Simulation summary

Crystal & Case & Method & Remark & Potential energy referenced to the undisturbed surface and a distant projectile [eV] \\
\hline
adsorbate-free buckled-dimer Si(100)-p(2×2) surface & one impact of a neutral 25 eV Br atom, normal incidence, aimed 0.1 Å from the topmost Si atom, impact parameters 0.10 Å to top-layer Si and 1.82 Å to Si lying 1.4 Å below the top, slab temperature 0 K, at maximum force on the projectile & r2SCAN+rVV10 on r2SCAN geometries & not checked against measurements; one trajectory, not a mean & 4.22 \\